Calculated properties

| compound | space group | case | method | result |
|---|---|---|---|---|
| 2H-WTe$_2$ | P6$_3$/mmc | two-dimensional structure, 2 layers | HSE06@PBE | EA 3.31 eV |
| Al3 In1 N6 Sc2 | P3m1 | - | MACE-MPA-0 (machine-learned potential) | E$_f$ -1.20 eV atom⁻¹ |